DFT results

| compound | space group | functional | remark | result |
|---|---|---|---|---|
| Ba1 Mg1 O2 | P3_121 | DFT (r2SCAN) | signs depend on the cell's orientation | piezoelectric coefficient d11 8.0 pC/N; piezoelectric coefficient d14 5.6 pC/N |
| CoSi3P3 | P21 | DFT (r2SCAN) | signs depend on the cell's orientation | piezoelectric coefficient d14 -0.5 pC/N; piezoelectric coefficient d16 -0.3 pC/N; piezoelectric coefficient d21 0.1 pC/N; piezoelectric coefficient d22 -0.2 pC/N; piezoelectric coefficient d23 0.1 pC/N; piezoelectric coefficient d25 0.2 pC/N |